DFT results

compound  symmetry  case  theory  remark  result
isolated Co⁰–Hf⁰ atom pair  -  lowest electronic state found, head-on collision, by centre-of-mass energy  scalar-relativistic PBE0  not checked against measurements; lacks spin-orbit coupling, which matters here  minimum interatomic separation R_min in a collision at 1 eV 1.631 Å; minimum interatomic separation R_min in a collision at 3 eV 1.555 Å; minimum interatomic separation R_min in a collision at 10 eV 1.419 Å; minimum interatomic separation R_min in a collision at 30 eV 1.251 Å; minimum interatomic separation R_min in a collision at 100 eV 1.037 Å
gas-phase dissociative electron attachment e⁻ + MoCl3(NCMe)2 → MoCl3(NCMe)⁻ + MeCN  -  NCMe: acetonitrile  PBE0-D3(BJ)//ωB97X-D3(BJ)  not checked against measurements  E_th (thermochemical, 0 K) -1.12 eV
polar orthorhombic (Pca21) Hf0.5Zr0.5O2  -  clamped to the polar phase's (111) plane at +2% biaxial strain, in its own lowest orientation, one quasi-random Hf16Zr16O64 cell  r2SCAN  not checked against measurements  relative energy with respect to the ferroelectric Pca2_1 film 0.0 meV per formula unit
baddeleyite-type HfO2  -  nearest-neighbor H_i–F_O pair, on the O site with 3 Hf neighbours at a mean 2.08 Å, net spin 0 μB at charge 0 and 1 μB at charge -1  HISS  one charge is never the lowest (negative U); the host also self-traps holes; such values missed their lab check  vertical PL energy, valence band hole captured by the defect at q = -1 5.28 eV
Ag at the Σ19 (116)[1-10] symmetric tilt grain boundary in bcc Mo  -  one solute atom per 0.61 nm²  PBEsol  the same calculation in r2SCAN missed its lab check  segregation energy at the preferred site with respect to the substitutional position in bulk Mo (negative = exothermic) -1.23 eV
Σ21 (541)[-111] symmetric tilt grain boundary in fcc Au  -  -  PBEsol + Landauer transport  the same calculation in r2SCAN missed its lab check; may depend on the cell's size  specific resistance 0.134 fΩ m²; mean probability of electron backscattering at the interface 10.7 %; Landauer conductance per unit area 0.7968 ×10¹⁵ S/m²
SiO2 (amorphous, dried, strained and exposed Si, free OH: 1.4/nm²)  -  Cl atom (bonded to B; one of 3 alike) of intact adsorbed BCl3, coverage 0.69 per nm²  r2SCAN ΔSCF on r2SCAN+rVV10 geometries  its lab check passed, but had no case like this; one small patch, and a learned potential made the glass; the surface is metastable, as it has a lower form; at best metastable, as a reacted form is lower  Cl 2p3/2 core-level binding energy (CLBE, from the surface's pre-adsorption vacuum level, aligned to one measured peak) 204.76 eV
reaction RuO(tmm)* → Ru(tmm)* + O* on Ru(10-15)  -  tmm: trimethylenemethane  optB88-vdW//rev-vdW-DF2  the same calculation in rev-vdW-DF2 missed its lab check  activation energy from the adsorbed reactant 0.70 eV
bare Mo(110) as against amorphous HfO2 with 6.7 × 10¹⁴ OH/cm²  -  initial uptake of tetrakis(dimethylamido)hafnium after the inhibitor butanal (100 Pa; a full layer wherever it stays), precursor at 10 Pa  transition-state theory on optB88-vdW//r2SCAN+rVV10 (no better than guessing on published processes)  r2SCAN+rVV10 missed its lab check on sticking probabilities; first steps on ideal surfaces, not a film's selectivity; one patch of a glass that a learned potential made; this approach missed its lab check on selectivity; uptake on HfO2 is rough; uptake on Mo(110) may be too high  log10 of the uptake rate ratio of Mo(110) to HfO2 at 150 °C -37.5; log10 of the uptake rate ratio of Mo(110) to HfO2 at 250 °C -32.3; log10 of the uptake rate ratio of Mo(110) to HfO2 at 350 °C -28.7
Si–N bond scission by aqueous HF/H3PO4 in the SiN_x model cluster Si(NHSiH3)2(OH)-NHSiH3  -  3 further explicit waters, etchant at 1 mol/L, its parts already together, associative path  ωB97M-V/SMD//B3LYP-D4  this method missed its lab check  relative electronic energy of the product complex (separated reactants set to zero) -108.0 kJ/mol
dissociation of adsorbed CHCHCHCHC into adsorbed CCHCHCHC and H on Rh(111)  -  -  r2SCAN+rVV10//rev-vdW-DF2  the same calculation in rev-vdW-DF2 missed its lab check; the slab's lower magnetic state isn't used  activation energy from the adsorbed reactant 0.35 eV
Σ21 (541)[-111] symmetric tilt grain boundary in CsCl-type IrAl  -  -  r2SCAN + Landauer transport  this method missed its lab check on pure metals' clean boundaries; may not be converged  specific resistance 9.12 fΩ m²; mean probability of electron backscattering at the interface 73.9 %; Landauer conductance per unit area 0.08101 ×10¹⁵ S/m²
orthorhombic Ta3N5  -  Ar_i, with the pure elements as reservoirs  HSE06  a lower state may be missing; not checked against measurements  defect formation energy at mid-gap 3.90 eV; defect charge state q (E_F at midgap) 0.00 e; formation energy at the VBM for charge state 0 3.90 eV
α-Al2O3  R-3c, rhombohedral  nearest-neighbor H_i–H_i pair, charge -1, spin 1/2, about C1 symmetry, nucleus: O with 4 Al at 1.88 to 1.98 Å and 1 H at 2.01 Å, 2.01 Å from the atom with the most spin  r2SCAN on HSE06 geometries  this charge is never the stable one  ¹⁷O nuclear quadrupole coupling e²Qq/h 2.24 MHz; spin density integrated over the atom's Voronoi cell 0.056 electrons
aqueous oxidation of the Si-Si bond of Si(OSiH3)(SiH3)(OH)-SiH3 (a cluster model of silicon with oxygen) by peracetic acid  -  3 further explicit waters, etchant at 1 mol/L, multistep oxidation  r2SCAN-D4/SMD//B3LYP-D4  this method missed its lab check  Gibbs energy change ΔG for forming the prereaction complex from the separated reactants at 25 °C 17.7 kJ/mol; ΔG‡(TS1) relative to separated reactants (Si–O formation + 3 H transfers, 25 °C) 53.8 kJ/mol; Gibbs free energy of the intermediate (adduct) relative to the separated reactants at 25 °C 46.5 kJ/mol; G(TS2) − G(separated reactants) at 25 °C (TS2: Si–O formation, Si–Si and O–O cleavage, 2 H transfers) 46.5 kJ/mol; relative free energy of the product complex (PC) at 25 °C, with the sum of the isolated reactants set to zero -518.8 kJ/mol
monoclinic GaAl7N8  Cm, monoclinic  La_Al, an ordered alloy, on the 2a site with 4 N neighbours at a mean 1.90 Å  DD-RSH-CAM  -  E_ZPL (electron capture, initial charge +1) 4.79 eV; relaxation energy for electron capture in charge state +1 0.79 eV; average phonon energy ⟨ħω⟩ for electron trapping at a defect of charge +1 69 meV; HR factor S, lower limit (e⁻ capture, charge state +1) 11.4; classical nonradiative multiphonon (NMP) barrier for electron capture in charge state +1 5.09 eV; luminescence band maximum for radiative capture of an electron by the defect with charge +1 4.01 eV
orthorhombic Mo2C  Pbcn, orthorhombic  interstitial Cu (Cu_i) diffusion, axes a < c < b  r2SCAN  -  QTAIM (Bader) net atomic charge of Cu at the saddle point -0.30 e; magnetic moment of Cu at the transition state 0.0 μB; defect relaxation volume in the saddle-point configuration 13.7 Å3; shortest Cu-Mo interatomic distance at the saddle point 2.18 Å; shortest Cu-C interatomic distance at the saddle point 2.67 Å
orthorhombic NbNiB2  Pnma, orthorhombic  r2SCAN structure, axes b < a < c  HSE06 + Boltzmann transport with a constant mean free path  not checked against measurements  Δρ_⊥/ρ_0 (orbital, averaged over three axes, Bλ = 100 T·nm) 2.2 %; Δρ_⊥/ρ_0 (orbital, averaged over three axes, Bλ = 1000 T·nm) 41 %; longitudinal orbital magnetoresistance Δρ/ρ at Bℓ = 100 T nm, averaged over three axes 0.85 %; longitudinal orbital magnetoresistance Δρ/ρ at Bℓ = 1000 T nm, averaged over three axes 16 %
cubic MgO  Fm-3m, cubic  As_O, charge -1, no free-carrier scattering, 1e20 defects/cm³  r2SCAN + T-matrix and Boltzmann transport  this method missed its lab check on dopants that give free carriers  mean rate of pure mass-difference scattering of phonons by defects at 2 THz 0.62 ns⁻¹; mean rate of pure mass-difference scattering of phonons by defects at 3 THz 4.3 ns⁻¹; mean rate of pure mass-difference scattering of phonons by defects at 4 THz 24 ns⁻¹; mean rate of pure mass-difference scattering of phonons by defects at 6 THz 180 ns⁻¹; mean rate of pure mass-difference scattering of phonons by defects at 8 THz 33 ns⁻¹; mean rate of pure mass-difference scattering of phonons by defects at 12 THz 18 ns⁻¹
an O vacancy near the interface of amorphous Al2O3 on amorphous InGaZn4O7  -  0.2 Å into the amorphous Al2O3 from interface 1, total charge 0, reaction: the O vacancy + H2 → 2 H on its cations  HISS  one path at one site in one model; not checked against measurements  initial-state energy, E_IS, with the lone neutral site and H2 in the gas phase as the energy zero 0.85 eV; saddle-point energy relative to the neutral site and H2 at infinite separation 1.34 eV; formation energy of the final state from the neutral site and gas-phase H2 -0.29 eV
pristine RuAl (110) facet  -  C atom (bonded to 3 H and S) of intact adsorbed MeSH, coverage 1.00 per nm²  RPBE ΔSCF on r2SCAN+rVV10 geometries  not checked against measurements; at best metastable, as a reacted form is lower  core-level C 1s binding-energy shift (relative to C bonded to 3 H and S in gaseous MeSH, after adding the adsorbate-free surface's work function) -1.97 eV
Cl_O in low-density a-InGaZnO4 (5.53 g/cm³)  -  at an O site originally bonded to Ga at 1.86 Å, Zn at 1.94 Å, In at 2.32 Å, In at 2.40 Å  HISS  a learned potential made the glass; not checked against measurements; one site in one model; the ion has left its site, so it's more like an interstitial near a neutral vacancy; includes a lasting rearrangement of the glass; a lower form of another sort isn't counted  transition level ε(+/−) measured down from the CBM 0.02 eV
rutile TiO2 with 1 Ti replaced by Al and 1 by Sb in a supercell of 8 formula units  -  lowest arrangement found, stress-free, space group Imm2  r2SCAN+rVV10  not checked against measurements  average bond length at the Ti sites 1.950 Å; shortest Ti–ligand distance 1.859 Å; ECoN(Ti) 5.9; greatest distance of any Ti atom from its ideal site 0.14 Å; average bond length at the Sb sites 1.977 Å; shortest Sb–ligand distance 1.976 Å
alpha-Si3N4  P31c  Ir on Si's site, on the 6c site with 4 N neighbours at a mean 1.74 Å  r2SCAN with HSE06 band edges  spin-orbit coupling matters here, and is left out; less sure for a partly filled d or f shell; an unsure finite-size correction; the host's gap may be too narrow  transition level ε(3−/4−) measured from the VBM 5.01 eV; transition level ε(3−/4−) measured down from the CBM 1.12 eV; transition level ε(4−/5−) measured from the VBM 5.59 eV; transition level ε(4−/5−) measured down from the CBM 0.54 eV
OH on Si/Ti-terminated Ti5Si3(0001)  -  -  optB88-vdW//rev-vdW-DF2  the same calculation in rev-vdW-DF2 missed its lab check; the program warned about an electronic state  formation energy referenced to gas-phase H2O and H2 -2.41 eV
gaseous SbS2⁺  -  singlet, rearranged, cation of: antimony disulfide  ωB97X-D3(BJ)  -  smallest Sb–S separation 2.289 Å; S–Sb–S angle 56 °
Lu-doped polar orthorhombic ZrO2 (Pca2₁) with Lu on 12.5% of cation sites and charge-compensating vacancies on 3.12% of O sites  -  stress-free, one quasi-random Zr28Lu4O62 cell  r2SCAN  not checked against measurements  a lattice parameter 5.271 Å; lattice constant b 5.108 Å; lattice constant c 5.135 Å
TiC(100) (clean surface)  -  reaction BuSH → SBu* + H* (by S-H scission; BuSH = butanethiol), 1.21 nm² cell  rev-vdW-DF2//r2SCAN+rVV10  not checked against measurements  ΔE, separated reactants → adsorbed products, annealed surface -1.55 eV
AlH3Cl(ads) → AlH2Cl(ads) + H(ads) on Al-terminated Al3Ta(110)  -  -  rev-vdW-DF2  -  aluminum-hydrogen distance in the activated complex (bond being broken) 3.11 Å; abs(ν_imag) at the TS, rigid slab 255 cm⁻¹; Bader charge on the adsorbate in the transition state (net) -1.64 e; ZPE(TS) − ZPE(reactant state) -0.02 eV
IrF6(a) → IrF5(a) + F(a) on the Ir(111) surface with a preadsorbed fluorine density of 5.8 atoms/nm²  -  1.03 nm² cell  r2SCAN+rVV10//rev-vdW-DF2  the same calculation in rev-vdW-DF2 missed its lab check on clean surfaces' barriers  activation energy from the adsorbed reactant 0.37 eV; TS energy vs. gas-phase reactant -2.50 eV; ΔE_a,app (covered − clean), with gas-phase reference states 0.26 eV
Cl at the coincidence interface of Ir(111) with Al-terminated α-Al2O3(0001)  -  one solute atom per 0.77 nm², matched at 3:1 surface cells, rotated by 30°, Al2O3 strained by -1.1% and -1.1%  r2SCAN  not checked against measurements; an idealized interface, with no sites tried inside the Al2O3; the cell's two interfaces act on each other across the thin layer  E_seg^FS, solute from a bulk substitutional site in Ir to the Ir fracture surface (negative = binding) -6.26 eV
zinc-blende GaP  -  nearest-neighbor v_P–v_Ga pair, charge +1, spin 1/2, about Cs symmetry, nucleus: P with 3 Ga at 2.35 Å, with the most spin  HSE06  -  spin density integrated over the atom's Voronoi cell 0.597 electrons; l = 0 projected spin population in the atom's PAW sphere 0.028 electrons; p-orbital spin population in the atom's PAW sphere 0.314 electrons; atomic d spin population ρ_d (PAW sphere) -0.002 electrons